DFT results

SnMn3 (space group P63/mmc) by DFT-HSE06 -> net magnetization 2.64 μB/atom
CoNi7 (space group R-3m) by DFT-HSE06 -> density of electronic states g(E) within roughly 0.2 eV on either side of the Fermi level 0.492 states/eV per atom, spin polarization P close to the Fermi level -57.38 %, largest single-site spin moment (m_max) 2.193 μ_B
Ag5F4Br (space group I4/m) by DFT-HSE06 -> calculated Eg^dir 1.871 eV
ZnLaP (space group P63/mmc) by PET-OMAD-S (machine-learned potential) -> c44 70.01 GPa, isotropic Poisson ratio (VRH) 0.228, isotropic aggregate VP 4.979 km/s, aggregate shear-wave velocity VS 2.957 km/s, Debye temperature from elastic wave velocities 357.5 K
CaPb2Te2Se (space group Immm) by DFT-r2SCAN -> aggregate shear-wave velocity VS 1.957 km/s, Debye temperature from elastic wave velocities 203.0 K
Sc2AgCuS3Te (space group Cm) by DFT-HSE06 -> calculated VBM–CBM gap 2.03 eV
AlInSb2 (space group R3m), -2% (0001) biaxial strain by rev-vdW-DF2 -> ΔE vs. the undeformed cell 7.837 meV per atom, avg. in-plane stress (+ = tension) -1.953 GPa
AuScBaTe3 (space group Cmcm) by DFT-r2SCAN -> hole conductivity effective mass (directional harmonic mean) 0.298 m0
Sn4CuMnSc2 (space group Amm2) by DFT-PBEsol -> E_f -0.31 eV per atom
Tl3AgAu2Ca3 (space group P-62m), (0001) biaxial strain, ε∥ = +3%, ε⊥ = 0 by MACE-MPA-0 (machine-learned potential) -> ΔE vs. the undeformed cell 12.30 meV per atom, avg. in-plane stress (+ = tension) 2.397 GPa
Ga2LiPSe2 (space group I-4m2) by DFT-r2SCAN -> CBM effective mass 0.18 m0
Ni4W (space group I4/m) by DFT-HSE06 -> E_f 0.06 eV per atom
MoNb (space group C2/m) by DFT-HSE06 -> lowest Γ-point phonon frequency excluding acoustic modes (imaginary reported as negative) 186.4 cm⁻¹
Pd2CeCaAs2 (space group Pmma), -0.8% uniaxial strain parallel to [001] by PET-OMat-S (machine-learned potential) -> ΔE vs. the undeformed cell 0.406 meV per atom, axial stress under uniaxial loading (tensile positive) -0.788 GPa
AgNi2Co3Sb6 (space group R-3) by PET-OMat-S (machine-learned potential) (remark: without LO-TO splitting) -> top zone-centre optical mode 245 cm⁻¹
Ru5IrTaTi (space group Pmm2) by DFT-r2SCAN -> E_f -0.31 eV per atom
NiCo2Fe3 (space group P-3m1) by DFT-r2SCAN -> density of electronic states g(E) within roughly 0.2 eV on either side of the Fermi level 1.152 states/eV per atom, spin polarization P close to the Fermi level -76.14 %, largest single-site spin moment (m_max) 3.057 μ_B
Ni3MnFe (space group Imm2) by DFT-PBEsol -> E_f 0.00 eV per atom
Cs2SiF2Br2Cl2 (space group Fmmm) by DFT-PBEsol -> calculated VBM–CBM gap 3.74 eV
C4H5N2O3P (space group P21/c), P = 4 GPa by rVV10 -> CBM effective mass 2.12 m0
Al3SbO7 (space group R3m) by evGW@r2SCAN -> calculated Eg^dir 5.590 eV
AlRbS2 (space group P42/m) by DFT-r2SCAN -> threshold energy for strong absorption (10 per micrometer) 4.995 eV, R at 589 nm 7.701 %, optical constant n at 589 nm 1.768, imaginary part of the refractive index at 589 nm 0.000, optical constant n at 193 nm 2.248, imaginary part of the refractive index at 193 nm 1.049
ReMoSe4, two-dimensional structure, uniaxial strain εxx = +0.5%, x ∥ shortest lattice vector by DFT-r2SCAN -> density of electronic states g(E) within roughly 0.2 eV on either side of the Fermi level 0.524 states/eV per atom, ΔE vs. the undeformed cell 0.168 meV per atom, σ2D (uniaxial, tensile positive) 0.318 N/m
Ba4Ge (space group I4/m) by DFT-r2SCAN -> c33 39.15 GPa, c44 6.89 GPa, isotropic Poisson ratio (VRH) 0.315